Relaxed structures from a DFT study of Zn on Hf's site near the interface of amorphous HfO2 on amorphous InGaZn4O7

They can include metastable forms and reference structures, such as a clean host or a free molecule. Learned potentials proposed many of the starting structures, and made any amorphous part.

A periodic cell (Ga11Hf39In11O157Zn45, charge +4), relaxed in r2SCAN:
263
Lattice="11 0 0 0 11 0 0 0 26.5684" pbc="T T T"
O 4.385 8.626 0.238
O 10.963 7.133 0.533
O 2.976 6.492 0.672
In 1.431 2.518 0.864
O 9.723 9.504 0.851
O 6.729 8.959 0.997
Zn 0.179 10.777 1.049
Zn 7.356 7.116 1.119
O 6.195 5.551 1.311
Zn 5.939 1.819 1.446
O 5.199 0.007 1.542
O 1.279 4.483 1.48
Zn 2.86 8.344 1.523
O 1.878 9.959 1.525
In 8.003 10.506 1.59
O 10.846 1.562 2.025
Zn 4.428 6.01 1.989
Zn 3.338 0.068 2.158
Zn 10.164 7.924 2.171
O 7.797 1.456 2.257
O 2.631 1.857 2.472
O 5.396 3.273 2.569
Zn 5.528 9.132 2.616
O 8.88 4.13 2.689
Zn 6.924 4.389 2.719
Ga 9.291 2.361 2.783
O 8.419 7.255 2.775
O 4.25 7.772 2.931
Zn 1.462 5.173 3.228
O 3.454 5.396 3.617
O 0.106 6.515 3.638
O 7.067 9.975 3.594
Zn 0.98 1.832 3.72
In 3.72 3.214 3.752
O 10.244 9.171 3.914
O 4.024 10.534 3.988
In 9.057 5.724 4.127
Zn 5.8 0.248 4.403
O 1.7 3.521 4.438
O 9.943 1.87 4.515
Zn 8.226 8.747 4.54
O 7.086 4.869 4.63
O 2.192 8.342 4.571
Ga 3.604 7.002 4.663
Zn 10.156 10.938 4.733
Ga 0.405 7.958 4.763
O 5.027 2.062 5.022
O 1.285 0.297 5.083
Ga 2.749 10.02 5.156
Zn 6.389 3.333 5.5
O 8.241 7.183 5.674
O 5.062 7.366 5.739
Zn 1.047 4.686 5.921
O 10.045 4.968 5.868
Zn 9.567 3.067 6.114
Zn 6.525 6.119 6.124
O 8.879 10.355 6.094
O 2.4 6.094 6.25
O 6.005 10.849 6.395
Ga 1.184 1.353 6.638
O 0.08 7.92 6.571
O 7.77 2.414 6.737
Zn 4.668 1.305 6.772
Zn 5.363 8.981 6.757
Ga 7.695 0.495 6.94
O 0.46 2.999 6.927
O 5.358 4.514 6.872
O 3.299 9.493 6.878
In 9.465 6.566 7.343
O 2.85 1.134 7.403
Zn 10.209 9.557 7.376
Zn 3.705 5.292 7.5
Zn 1.984 7.66 7.547
O 0.087 0.301 7.691
O 7.607 5.536 7.969
In 6.582 3.655 8.441
O 6.347 8.346 8.37
O 5.213 2.034 8.514
Ga 2.658 10.459 8.453
Zn 0.629 3.881 8.726
O 7.702 0.278 8.755
O 10.678 5.569 8.754
O 3.477 6.899 8.846
O 9.4 8.384 8.756
O 1.455 9.086 8.833
O 2.599 4.149 8.885
Zn 3.299 2.357 9.212
Ga 0.218 0.919 9.433
Zn 4.619 8.359 9.442
Zn 5.748 0.533 9.593
In 6.721 6.467 9.62
O 4.188 10.254 9.595
O 2.027 0.772 9.827
O 10.653 2.59 9.811
In 7.715 9.349 9.803
O 5.329 4.899 10.033
In 10.942 8.921 10.307
Zn 8.249 1.363 10.438
O 7.35 3.127 10.43
O 10.104 10.857 10.388
In 3.269 5.516 10.45
Ga 10.262 5.909 10.486
O 8.406 6.124 10.899
O 6.015 8.001 10.875
O 4.045 2.098 11.069
O 0.519 7.104 11.114
O 6.879 10.982 11.087
Zn 5.558 3.367 11.378
O 8.913 8.864 11.525
In 3.299 10.977 11.497
Zn 8.389 4.275 11.668
O 10.387 4.543 11.743
Zn 10.74 2.621 11.762
O 1.574 9.79 11.96
O 2.265 4.587 12.076
O 3.685 6.879 12.138
Zn 2.034 7.941 12.224
Zn 9.421 10.625 12.241
O 9.06 1.59 12.306
Zn 2.721 2.673 12.397
Zn 8.27 7.379 12.567
Ga 5.151 7.94 12.568
O 4.685 9.746 12.622
Zn 6.382 10.785 12.928
O 0.995 1.815 12.961
Zn 0.527 5.447 13.084
O 5.119 4.02 13.183
O 3.63 0.9 13.481
O 6.506 7.049 13.475
O 8.149 4.105 13.602
Zn 3.464 5.147 13.595
Zn 1.051 10.845 13.682
O 6.502 1.622 13.762
O 1.362 7.098 13.833
Ga 8.241 2.268 13.872
O 9.52 6.638 13.89
O 10.184 9.975 13.899
Zn 6.447 5.096 14.006
Zn 10.701 8.112 14.302
O 7.072 9.613 14.324
O 2.929 3.178 14.37
O 10.905 4.252 14.644
Zn 4.067 10.24 14.579
Hf 4.793 2.248 14.694
O 4.462 8.241 14.788
O 2.181 9.699 14.893
Hf 1.09 2.667 14.959
O 9.297 1.535 15.198
Hf 9.244 5.224 15.344
Hf 8.688 10.354 15.339
O 3.114 5.74 15.435
Hf 2.545 7.687 15.487
O 0.95 0.81 15.563
Hf 6.455 7.849 15.585
O 7.226 5.894 15.652
O 4.724 0.662 15.988
O 5.086 3.74 16.062
O 8.445 8.347 16.059
O 0.581 8.059 16.153
O 8.175 3.744 16.298
O 7.447 0.52 16.466
O 10.126 10.074 16.697
O 1.814 3.28 16.774
Hf 1.248 10.245 16.849
Hf 3.375 4.59 17.115
O 9.826 6.006 17.127
O 5.355 6.615 17.073
O 5.804 9.138 17.074
Hf 8.674 2.018 17.266
O 2.84 8.772 17.254
Hf 6.594 4.746 17.423
Hf 10.005 8.02 17.437
Hf 5.82 0.11 17.67
O 1.961 0.672 18.015
O 10.248 3.487 18.109
O 10.224 1.054 18.271
O 2.929 6.207 18.259
Hf 4.388 7.902 18.294
O 7.208 2.9 18.394
Hf 0.956 2.295 18.491
O 4.879 4.295 18.511
O 0.222 9.376 18.654
O 7.708 5.81 18.772
O 8.621 8.65 18.801
O 7.622 0.401 18.885
O 5.089 1.548 19.101
O 4.85 9.89 19.057
O 2.357 3.787 19.175
Hf 9.586 5.101 19.216
O 0.315 6.846 19.357
Hf 9.421 10.534 19.515
O 5.662 7.412 19.854
Hf 4.217 3.226 20.107
Hf 1.886 5.644 20.066
Hf 7.682 7.691 20.299
Hf 1.104 8.725 20.319
Zn 4.249 0.049 20.369
Hf 7.25 1.959 20.358
O 8.702 3.616 20.408
O 2.411 10.317 20.385
O 0.748 1.974 20.499
O 2.857 7.577 20.477
O 0.006 4.647 20.724
O 9.065 1.093 20.824
O 8.996 6.381 20.982
O -0.001 10.357 21.031
O 5.938 3.433 21.105
O 8.63 9.394 21.134
O 3.433 1.609 21.184
O 3.59 4.969 21.175
O 6.167 0.503 21.304
Hf 10.143 2.706 21.523
Hf 4.708 7.533 21.668
Hf 1.692 0.626 21.811
O 4.521 9.483 21.991
O 0.025 8.007 22.052
O 6.726 8.204 22.155
O 1.434 5.974 22.287
Hf 10.27 5.913 22.482
O 5.908 5.986 22.586
O 7.819 2.486 22.674
Hf 9.852 9.848 22.759
Hf 6.24 10.206 22.759
O 10.92 1.167 22.918
Hf 6.562 4.1 22.946
O 1.803 3.331 22.995
O 1.775 9.74 22.979
Hf 3.028 4.796 23.144
O 10.351 3.923 23.172
O 3.573 7.145 23.323
O 8.319 5.443 23.543
Hf 1.567 7.736 23.469
O 8.19 10.799 23.473
O 4.668 3.556 23.654
O 8.909 8.19 23.722
O 2.403 1.044 23.787
Hf 7.122 7.157 24.046
O 5.687 0.627 24.224
Hf 0.61 2.479 24.46
O 0.008 6.717 24.475
Hf 7.78 1.425 24.605
O 5.884 8.827 24.569
O 10.846 9.638 24.662
Zn 9.155 4.078 24.841
Hf 4.049 1.946 24.853
O 2.499 5.69 24.909
O 7.207 3.515 24.975
Hf 1.872 10.453 24.976
O 9.56 2.106 25.056
O 5.631 6.091 25.222
O 2.254 8.455 25.256
Hf 3.961 7.186 25.486
O 2.434 2.916 25.641
Hf 9.883 8.114 25.619
O 0.006 4.092 25.718
O 3.674 0.083 25.797
O 8.142 7.147 25.911
O 0.816 0.884 26.031
Hf 5.521 10.178 26.117
Zn 5.961 4.436 26.241
O 7.305 0.304 26.266
O 5.211 2.633 26.381
Hf 1.109 5.644 26.414

A periodic cell (Ga11Hf39In11O157Zn45, charge -1, net moment 1 μB), relaxed in r2SCAN:
263
Lattice="11 0 0 0 11 0 0 0 26.5684" pbc="T T T"
O 4.379 8.621 0.212
O 10.98 7.113 0.515
O 2.983 6.476 0.649
O 9.738 9.488 0.805
In 1.456 2.482 0.868
O 6.778 8.97 0.923
Zn 0.206 10.746 1.047
Zn 7.353 7.107 1.1
O 6.195 5.542 1.292
Zn 5.908 1.802 1.431
O 1.303 4.461 1.476
Zn 2.863 8.336 1.506
O 5.171 10.989 1.532
O 1.857 9.925 1.611
In 8.017 10.507 1.555
O 10.861 1.544 2.017
Zn 4.445 6.001 1.966
Zn 10.194 7.913 2.148
Zn 3.334 0.041 2.197
O 7.813 1.442 2.263
O 2.631 1.841 2.492
Zn 5.555 9.129 2.53
O 5.401 3.248 2.574
O 8.914 4.12 2.657
Zn 6.934 4.364 2.683
Ga 9.307 2.354 2.764
O 8.448 7.254 2.756
O 4.272 7.775 2.9
Zn 1.479 5.167 3.221
O 3.461 5.403 3.601
O 0.126 6.516 3.624
O 7.075 9.967 3.567
Zn 0.988 1.824 3.727
In 3.743 3.207 3.747
O 10.265 9.176 3.885
O 4.026 10.555 4.032
In 9.063 5.707 4.106
Zn 5.82 0.244 4.386
O 1.716 3.519 4.436
Zn 8.229 8.682 4.426
O 9.96 1.874 4.503
O 7.108 4.879 4.607
Ga 3.629 7.019 4.618
O 2.206 8.344 4.565
Ga 0.414 7.963 4.748
Zn 10.144 10.935 4.716
O 5.047 2.055 5.03
O 1.28 0.287 5.098
Ga 2.75 10.018 5.173
Zn 6.387 3.361 5.47
O 8.299 7.198 5.65
O 5.068 7.369 5.716
Zn 1.069 4.683 5.912
O 10.073 4.963 5.851
Zn 9.578 3.069 6.1
Zn 6.552 6.138 6.086
O 8.915 10.391 6.115
O 2.408 6.091 6.242
O 6.026 10.847 6.388
Ga 1.196 1.347 6.647
O 0.114 7.942 6.562
O 7.787 2.417 6.733
Zn 5.388 8.986 6.713
Zn 4.688 1.308 6.772
Ga 7.708 0.502 6.946
O 0.47 2.994 6.926
O 5.373 4.496 6.873
O 3.296 9.476 6.895
In 9.494 6.575 7.311
O 2.865 1.124 7.41
Zn 10.219 9.563 7.37
Zn 3.728 5.288 7.466
Zn 2.01 7.671 7.533
O 0.123 0.293 7.723
O 7.666 5.516 7.94
O 6.373 8.347 8.321
In 6.62 3.634 8.401
O 5.236 2.019 8.515
Ga 2.664 10.456 8.474
Zn 0.653 3.903 8.71
O 10.707 5.595 8.748
O 7.708 0.281 8.768
O 3.501 6.898 8.821
O 9.423 8.399 8.764
O 2.618 4.151 8.871
O 1.475 9.075 8.864
Zn 3.32 2.36 9.208
Zn 4.646 8.361 9.383
Ga 0.242 0.936 9.454
Zn 5.75 0.535 9.618
In 6.747 6.458 9.552
O 4.201 10.244 9.606
O 2.046 0.768 9.846
O 10.683 2.615 9.803
In 7.722 9.354 9.796
O 5.354 4.911 10.028
In 10.95 8.95 10.323
O 7.367 3.129 10.426
In 3.299 5.519 10.431
O 10.118 10.897 10.424
Zn 8.241 1.357 10.47
Ga 10.267 5.934 10.475
O 6.075 8.008 10.812
O 8.411 6.153 10.882
O 4.041 2.121 11.058
O 0.509 7.124 11.137
O 6.878 10.988 11.122
Zn 5.554 3.362 11.336
O 8.921 8.9 11.526
In 3.337 10.976 11.53
Zn 8.38 4.303 11.646
Zn 10.724 2.644 11.749
O 10.38 4.568 11.735
O 1.58 9.802 11.975
O 2.259 4.615 12.051
O 3.713 6.902 12.099
Zn 2.071 7.958 12.203
O 9.067 1.605 12.337
Zn 9.423 10.643 12.281
Zn 2.672 2.675 12.386
Zn 8.247 7.417 12.542
Ga 5.192 7.955 12.463
O 4.698 9.71 12.643
O 0.961 1.822 12.952
Zn 0.595 5.452 13.045
Zn 6.375 10.795 12.982
O 5.096 4.018 13.15
O 3.682 0.915 13.445
O 6.48 7.082 13.463
O 8.131 4.159 13.579
Zn 3.419 5.094 13.614
Zn 1.077 10.819 13.709
O 6.566 1.656 13.785
O 1.41 7.116 13.814
Ga 8.296 2.321 13.909
O 9.466 6.729 13.889
O 10.169 9.967 13.943
Zn 6.405 5.118 13.971
Zn 10.753 8.098 14.314
O 2.833 3.183 14.393
O 7.077 9.603 14.37
Hf 4.756 2.266 14.588
O 10.935 4.388 14.63
Zn 4.089 10.286 14.659
Hf 0.928 2.628 14.947
O 2.212 9.681 14.947
O 4.503 8.304 14.987
O 9.589 1.908 15.186
Hf 9.221 5.275 15.284
O 3.139 5.738 15.436
Hf 8.725 10.205 15.428
O 0.965 0.763 15.548
Hf 2.574 7.69 15.505
O 7.126 5.914 15.624
Hf 6.424 7.851 15.601
O 4.824 0.762 15.96
O 5.047 3.75 15.997
O 0.603 7.969 16.148
O 8.418 8.323 16.135
O 8.13 3.839 16.277
O 7.68 0.644 16.387
O 1.743 3.196 16.758
O 10.187 9.987 16.759
Hf 1.267 10.234 16.872
Hf 3.307 4.455 17.022
O 9.732 6.008 17.072
Hf 8.833 2.168 17.199
O 5.34 6.718 17.153
O 6.253 9.391 17.224
O 2.784 8.677 17.336
Hf 6.54 4.712 17.388
Hf 10.124 7.941 17.529
Hf 5.996 0.473 17.635
O 1.933 0.654 18.039
O 10.296 3.543 18.012
O 5.094 9.642 18.136
O 7.114 2.682 18.21
O 2.812 6.06 18.195
O 10.185 1.059 18.315
O 4.812 4.245 18.444
Hf 4.137 7.638 18.437
Hf 0.913 2.25 18.516
O 7.652 5.709 18.738
O 0.333 9.308 18.718
O 8.721 8.607 18.862
O 7.586 0.269 18.978
Hf 9.569 5.096 19.15
O 5.035 1.429 19.188
O 2.299 3.725 19.19
O 0.188 6.671 19.173
Hf 9.422 10.537 19.526
O 5.65 7.486 19.855
Hf 4.19 3.172 20.105
Hf 1.784 5.563 20.055
Hf 7.246 1.915 20.337
O 8.702 3.518 20.267
O 2.901 7.531 20.334
Hf 7.684 7.718 20.32
Hf 1.221 8.867 20.416
O 2.51 10.338 20.409
O 0.67 1.986 20.529
Zn 4.374 0.076 20.611
O 10.949 4.632 20.733
O 9.025 1.023 20.885
O 8.966 6.361 20.927
O 10.983 10.382 21.044
O 5.94 3.416 21.064
O 3.542 4.955 21.122
O 8.537 9.423 21.188
O 3.345 1.748 21.254
O 6.21 0.518 21.399
Hf 10.033 2.679 21.56
Hf 4.737 7.502 21.694
Hf 1.701 0.691 21.789
O 4.637 9.476 21.906
O 10.983 8.015 22.041
O 1.424 6.01 22.226
O 6.73 8.107 22.189
Hf 10.236 5.882 22.443
O 7.879 2.536 22.63
O 5.791 5.929 22.602
Hf 9.839 9.892 22.761
Hf 6.372 10.161 22.796
O 10.915 1.157 22.935
Hf 6.572 4.089 22.932
O 1.812 9.697 22.91
O 1.793 3.398 23.074
Hf 3.051 4.798 23.116
O 10.307 3.93 23.171
O 3.525 7.206 23.297
O 8.286 5.498 23.434
Hf 1.501 7.727 23.481
O 8.225 10.867 23.512
O 4.666 3.53 23.635
O 2.377 1.044 23.767
O 8.834 8.282 23.783
Hf 7.117 7.105 24.075
O 5.69 0.585 24.22
O 10.946 6.69 24.449
Hf 0.589 2.481 24.466
Hf 7.787 1.503 24.639
O 5.886 8.825 24.553
O 10.879 9.586 24.606
Hf 4.051 1.937 24.852
O 7.214 3.57 24.935
Zn 9.165 4.14 24.873
O 2.47 5.715 24.869
Hf 1.872 10.45 24.929
O 9.568 2.07 25.071
O 5.598 6.101 25.225
O 2.218 8.453 25.258
Hf 3.942 7.209 25.467
O 2.416 2.898 25.65
Hf 9.86 8.099 25.609
O 10.992 4.096 25.731
O 3.659 0.05 25.763
O 8.189 7.021 25.896
O 0.832 0.838 26.03
Hf 5.527 10.18 26.114
Zn 5.938 4.406 26.233
O 7.291 0.358 26.275
O 5.159 2.598 26.356
Hf 1.12 5.62 26.409

A periodic cell (Ga11Hf39In11O157Zn45, charge +1, net moment 1 μB), relaxed in r2SCAN:
263
Lattice="11 0 0 0 11 0 0 0 26.5684" pbc="T T T"
O 4.367 8.608 0.198
O 10.952 7.118 0.531
O 2.924 6.505 0.702
In 1.435 2.482 0.824
O 9.729 9.493 0.81
O 6.756 8.966 0.938
Zn 0.197 10.75 1.001
Zn 7.354 7.114 1.107
O 6.176 5.564 1.333
Zn 5.944 1.775 1.411
O 1.276 4.447 1.474
Zn 2.844 8.362 1.515
O 5.155 10.993 1.518
O 1.842 9.948 1.604
In 8.011 10.492 1.564
O 10.848 1.545 1.988
Zn 4.423 6.032 1.985
Zn 3.324 0.059 2.176
Zn 10.176 7.926 2.156
O 7.806 1.428 2.275
O 2.611 1.856 2.462
O 5.378 3.233 2.518
Zn 5.537 9.137 2.529
O 8.887 4.113 2.666
Zn 6.91 4.353 2.702
Ga 9.302 2.351 2.751
O 8.437 7.254 2.773
O 4.251 7.793 2.92
Zn 1.471 5.153 3.219
O 3.454 5.399 3.615
O 0.116 6.492 3.641
O 7.062 9.959 3.575
Zn 0.982 1.822 3.702
In 3.733 3.199 3.721
O 10.255 9.16 3.896
O 4.001 10.576 4.023
In 9.049 5.699 4.111
Zn 5.802 0.232 4.381
O 1.717 3.505 4.445
Zn 8.213 8.671 4.438
O 9.961 1.867 4.49
O 7.087 4.871 4.617
Ga 3.617 7.02 4.63
O 2.189 8.334 4.58
Zn 10.145 10.927 4.702
Ga 0.399 7.941 4.757
O 5.042 2.062 5.013
O 1.267 0.286 5.093
Ga 2.735 10.015 5.161
Zn 6.375 3.358 5.49
O 8.279 7.183 5.664
O 5.046 7.361 5.741
Zn 1.053 4.668 5.919
O 10.054 4.948 5.856
Zn 9.567 3.054 6.089
Zn 6.533 6.135 6.099
O 8.909 10.394 6.102
O 2.388 6.077 6.265
O 6.014 10.845 6.385
Ga 1.182 1.337 6.645
O 0.09 7.919 6.568
O 7.777 2.413 6.734
Zn 5.37 8.983 6.734
Zn 4.673 1.306 6.754
Ga 7.7 0.497 6.933
O 0.451 2.979 6.939
O 5.355 4.488 6.885
O 3.292 9.478 6.88
In 9.472 6.553 7.323
O 2.857 1.125 7.398
Zn 10.204 9.554 7.356
Zn 3.716 5.289 7.486
Zn 1.997 7.652 7.537
O 0.115 0.282 7.726
O 7.632 5.512 7.974
O 6.356 8.331 8.338
In 6.586 3.639 8.424
O 5.236 2.005 8.504
Ga 2.666 10.443 8.457
Zn 0.637 3.859 8.735
O 9.402 8.376 8.74
O 7.719 0.263 8.751
O 10.659 5.532 8.755
O 1.47 9.061 8.843
O 2.601 4.134 8.886
O 3.489 6.874 8.854
Zn 3.318 2.346 9.201
Zn 4.634 8.339 9.419
Ga 0.247 0.901 9.465
Zn 5.777 0.513 9.585
In 6.739 6.436 9.609
O 4.219 10.241 9.563
O 2.056 0.752 9.833
In 7.705 9.325 9.785
O 10.722 2.574 9.886
O 5.342 4.876 10.029
In 10.929 8.902 10.289
Zn 8.27 1.358 10.44
O 7.367 3.112 10.427
O 10.116 10.85 10.411
In 3.284 5.474 10.455
Ga 10.261 5.866 10.492
O 6.05 7.979 10.84
O 8.411 6.085 10.912
O 4.039 2.117 11.05
O 0.514 7.078 11.092
O 6.916 10.981 11.1
Zn 5.562 3.345 11.368
O 8.915 8.824 11.493
In 3.366 10.994 11.495
Zn 8.397 4.24 11.694
O 10.399 4.52 11.777
Zn 10.779 2.596 11.851
O 1.62 9.772 11.882
O 2.259 4.578 12.105
O 3.704 6.865 12.102
Zn 2.065 7.923 12.132
Zn 9.315 10.595 12.225
O 9.075 1.591 12.328
Zn 2.739 2.649 12.463
Ga 5.155 7.957 12.526
O 4.696 9.736 12.545
Zn 8.264 7.359 12.566
Zn 6.322 10.812 12.945
O 0.984 1.757 13.137
Zn 0.545 5.488 13.086
O 5.119 4.016 13.163
O 6.479 7.024 13.442
O 3.747 0.957 13.455
Zn 1.018 10.774 13.514
O 8.163 4.094 13.631
Zn 3.47 5.141 13.618
O 6.538 1.627 13.813
O 1.361 7.2 13.783
Ga 8.277 2.258 13.915
O 9.533 6.648 13.895
O 10.186 9.994 13.853
Zn 6.436 5.067 14.04
O 7.142 9.588 14.237
Zn 10.689 8.136 14.342
O 2.932 3.207 14.432
Hf 4.811 2.286 14.718
O 10.955 4.299 14.668
O 4.439 8.339 14.745
Zn 4.017 10.344 14.654
O 2.047 9.941 14.967
Hf 1.117 2.736 15.07
O 9.368 1.553 15.231
Hf 8.701 10.348 15.332
Hf 9.253 5.23 15.364
O 3.112 5.86 15.412
Hf 2.55 7.787 15.412
Hf 6.463 7.869 15.51
O 7.259 5.917 15.629
O 5.137 3.854 16.015
O 4.711 0.756 16.065
O 8.428 8.368 16.073
O 0.616 8.026 16.173
O 0.966 1.206 16.331
O 8.2 3.756 16.35
O 7.482 0.507 16.448
O 10.193 10.043 16.595
O 1.865 3.533 16.82
Hf 1.23 10.246 16.941
O 5.346 6.632 17.015
O 5.858 9.158 16.968
O 9.811 6.038 17.115
Hf 3.421 4.801 17.157
O 2.87 8.833 17.195
Hf 8.689 1.988 17.305
Hf 6.585 4.787 17.404
Hf 10.006 8.043 17.436
Hf 5.839 0.119 17.687
O 10.279 3.519 18.098
Hf 4.497 8.078 18.203
O 2.075 0.548 18.326
O 10.183 1.039 18.334
Hf 0.935 2.327 18.363
O 7.142 2.903 18.38
O 2.951 6.332 18.364
O 4.888 4.36 18.514
O 0.223 9.378 18.634
O 7.702 5.853 18.766
O 7.617 0.453 18.88
O 8.662 8.675 18.865
O 4.842 9.966 19.001
O 5.279 1.722 19.07
O 2.323 3.823 19.219
Hf 9.587 5.123 19.208
O 0.254 6.837 19.338
Hf 9.373 10.589 19.567
O 5.607 7.438 19.839
Hf 4.178 3.271 20.113
Hf 1.842 5.667 20.11
Hf 7.642 7.675 20.298
O 2.337 10.309 20.292
O 0.704 1.995 20.421
Hf 7.21 1.987 20.402
O 8.687 3.612 20.374
Hf 1.037 8.738 20.35
Zn 4.319 10.877 20.592
O 10.97 4.671 20.733
O 2.697 7.578 20.718
O 9.01 1.099 20.894
O 8.951 6.376 20.993
O 10.892 10.335 21.034
O 3.412 1.639 21.054
O 5.913 3.471 21.121
O 3.584 5.024 21.191
O 8.397 9.484 21.215
O 6.176 0.498 21.334
Hf 10.129 2.706 21.49
Hf 1.69 0.676 21.693
Hf 4.672 7.452 21.68
O 10.945 7.975 22.041
O 4.593 9.424 22.012
O 6.699 8.059 22.158
O 1.383 5.919 22.339
Hf 10.228 5.88 22.499
O 5.807 5.928 22.642
O 7.765 2.485 22.702
Hf 6.423 10.107 22.688
Hf 9.825 9.819 22.766
O 10.952 1.184 22.88
O 1.751 9.712 22.86
O 1.822 3.318 23.004
Hf 6.532 4.082 22.971
O 10.327 3.899 23.157
Hf 3.028 4.775 23.168
O 3.544 7.113 23.362
Hf 1.55 7.733 23.396
O 4.652 3.509 23.647
O 8.278 5.398 23.553
O 8.242 10.803 23.556
O 2.456 0.992 23.678
O 8.872 8.171 23.723
Hf 7.092 7.105 24.075
O 5.712 0.578 24.193
Hf 0.606 2.471 24.42
O 0.004 6.7 24.471
O 5.982 8.837 24.544
Hf 7.75 1.435 24.617
O 10.847 9.604 24.609
Hf 4.051 1.859 24.766
Zn 9.154 4.064 24.85
Hf 1.867 10.437 24.871
O 9.544 2.099 25.043
O 7.169 3.509 25.037
O 2.516 5.602 24.967
O 2.217 8.441 25.199
O 5.598 6.1 25.26
Hf 3.902 7.157 25.503
O 2.455 2.824 25.615
Hf 9.872 8.083 25.601
O 3.658 0.026 25.736
O 0.016 4.063 25.712
O 8.177 7.058 25.903
O 0.818 0.835 25.965
Hf 5.532 10.146 26.09
O 7.267 0.355 26.298
O 5.227 2.618 26.324
Zn 5.926 4.45 26.286
Hf 1.09 5.622 26.42
